First-principles data

[r2SCAN with the gap of HSE06, with independent particles] rutile GeO₂: highest principal long-wave refractive index = 1.96, energy of the single oscillator that stands for its dispersion = 11.9 eV
[r2SCAN+rVV10 with the gap of HSE06, with independent particles] Zn₃HgTe₄ (Pmn2₁, no. 31): highest principal long-wave refractive index = 2.86, energy of the single oscillator that stands for its dispersion = 4.4 eV
[r2SCAN with the gap of HSE06, with independent particles] BeAg₂GeO₄ (I-4, no. 82): highest principal long-wave refractive index = 1.99, energy of the single oscillator that stands for its dispersion = 7.8 eV
[r2SCAN with the gap of HSE06, with independent particles] Ba4HfTi3O12 (I4mm): highest principal long-wave refractive index = 2.19, energy of the single oscillator that stands for its dispersion = 7.8 eV
[r2SCAN with the gap of HSE06, with independent particles] CaTiGeO5 (C2/c): highest principal long-wave refractive index = 2.07, energy of the single oscillator that stands for its dispersion = 7.6 eV
[r2SCAN with the gap of HSE06, with independent particles] monoclinic TaLaO₄: highest principal long-wave refractive index = 2.11, energy of the single oscillator that stands for its dispersion = 9.2 eV
[r2SCAN with the gap of G₀W₀@r2SCAN, with independent particles] K₂TiAs₂O₈ (P-3, no. 147), gap: G0W0: highest principal long-wave refractive index = 1.67, energy of the single oscillator that stands for its dispersion = 10.4 eV
[r2SCAN+rVV10 with the gap of HSE06, with independent particles] orthorhombic ZnCu₂SiSe₄: highest principal long-wave refractive index = 2.74, energy of the single oscillator that stands for its dispersion = 5.1 eV
[r2SCAN with the gap of HSE06, with independent particles] GaSiO₃ (P4₃2₁2, no. 96): highest principal long-wave refractive index = 1.78, energy of the single oscillator that stands for its dispersion = 9.1 eV
[r2SCAN+rVV10 with the gap of HSE06, with independent particles] In₄SeS₃ (Pmn2₁, no. 31): highest principal long-wave refractive index = 2.67, energy of the single oscillator that stands for its dispersion = 4.4 eV
[r2SCAN, with independent particles] In₂TeS₄ (I4/m, no. 87), gap: own: highest principal long-wave refractive index = 2.93, energy of the single oscillator that stands for its dispersion = 4.1 eV
[r2SCAN with the gap of HSE06, with independent particles] Bi3(TeO6)(BO3) (P63), gap: own: highest principal long-wave refractive index = 2.11, energy of the single oscillator that stands for its dispersion = 7.8 eV
[r2SCAN with the gap of HSE06, with independent particles] Sn₄TeS₃ (Pm, no. 6): highest principal long-wave refractive index = 3.70, energy of the single oscillator that stands for its dispersion = 3.0 eV
[r2SCAN+rVV10 with the gap of HSE06, with independent particles] Cu2SiS3 (Cmc21): highest principal long-wave refractive index = 2.73, energy of the single oscillator that stands for its dispersion = 5.3 eV
[r2SCAN+rVV10 with the gap of G₀W₀@r2SCAN, with independent particles] ThBa₂S₆ (P4₂/nmc, no. 137), gap: G0W0: highest principal long-wave refractive index = 2.27, energy of the single oscillator that stands for its dispersion = 7.3 eV
[r2SCAN with the gap of HSE06, with independent particles] InSe (R3m, no. 160): highest principal long-wave refractive index = 2.93, energy of the single oscillator that stands for its dispersion = 3.4 eV
[r2SCAN with the gap of HSE06, with independent particles] TaMgLaSrO₆ (Pc, no. 7): highest principal long-wave refractive index = 2.01, energy of the single oscillator that stands for its dispersion = 9.9 eV
[r2SCAN with the gap of HSE06, with independent particles] n = 2 Ruddlesden–Popper Ti₂Sr₃O₇: highest principal long-wave refractive index = 2.13, energy of the single oscillator that stands for its dispersion = 7.8 eV
[r2SCAN with the gap of HSE06, with independent particles] Ti₄ZrPb₅O₁₅ (Cmm2, no. 35): highest principal long-wave refractive index = 2.33, energy of the single oscillator that stands for its dispersion = 7.8 eV
[r2SCAN with the gap of HSE06, with independent particles] orthorhombic W₃Y₂O₁₂: highest principal long-wave refractive index = 1.69, energy of the single oscillator that stands for its dispersion = 9.8 eV
[r2SCAN with the gap of HSE06, with independent particles] SnSc₂Te₄ (Pnma, no. 62): highest principal long-wave refractive index = 3.49, energy of the single oscillator that stands for its dispersion = 3.2 eV
[r2SCAN with the gap of HSE06, with independent particles] příbramite (CuSbSe₂): highest principal long-wave refractive index = 3.88, energy of the single oscillator that stands for its dispersion = 3.0 eV
[r2SCAN with the gap of HSE06, with independent particles] Al₂Ca₅Sb₆ (Pbam, no. 55): highest principal long-wave refractive index = 3.60, energy of the single oscillator that stands for its dispersion = 2.7 eV
[r2SCAN with the gap of HSE06, with independent particles] BeZn₃Te₄ (I-42m, no. 121): highest principal long-wave refractive index = 2.70, energy of the single oscillator that stands for its dispersion = 5.3 eV
[r2SCAN+rVV10 with the gap of HSE06, with independent particles] SnBaS₃ (Pnma, no. 62): highest principal long-wave refractive index = 2.62, energy of the single oscillator that stands for its dispersion = 5.3 eV
[r2SCAN with the gap of HSE06, with independent particles] Ta₂Ba₃O₈ (R-3m, no. 166): highest principal long-wave refractive index = 1.89, energy of the single oscillator that stands for its dispersion = 10.4 eV
[r2SCAN with the gap of HSE06, with independent particles] Al4SiC4 (P63mc): highest principal long-wave refractive index = 2.70, energy of the single oscillator that stands for its dispersion = 6.6 eV
[r2SCAN with the gap of HSE06, with independent particles] GaZn₂NaTe₄ (I-42m, no. 121): highest principal long-wave refractive index = 2.65, energy of the single oscillator that stands for its dispersion = 4.4 eV
[r2SCAN with the gap of G₀W₀@r2SCAN, with independent particles] tetragonal MoBaO₄, gap: G0W0: highest principal long-wave refractive index = 1.88, energy of the single oscillator that stands for its dispersion = 10.4 eV
[r2SCAN with the gap of HSE06, with independent particles] γ-WSr₃O₆: highest principal long-wave refractive index = 2.00, energy of the single oscillator that stands for its dispersion = 8.8 eV
[r2SCAN with the gap of G₀W₀@r2SCAN, with independent particles] zinc-blende AlAs (F-43m), gap: G0W0: highest principal long-wave refractive index = 2.77, energy of the single oscillator that stands for its dispersion = 5.5 eV
[r2SCAN with the gap of HSE06, with independent particles] Bi₂O₃ (P-42₁c, no. 114): highest principal long-wave refractive index = 2.31, energy of the single oscillator that stands for its dispersion = 6.6 eV